Simulation summary

GGA-PBEsol predicts that Y2Rh3Zn in R-3m has a bulk resistivity × MFP, basal plane of 14.45 10⁻¹⁶ Ω m², a c-axis resistivity scaling figure of merit (ρ0λ) of 11.48 10⁻¹⁶ Ω m², a Poisson's ratio (Voigt–Reuss–Hill average) of 0.345, a polycrystalline longitudinal elastic wave velocity vl of 4.891 km/s, a polycrystalline transverse sound velocity of 2.378 km/s and a Debye temperature from elastic wave velocities of 308.2 K.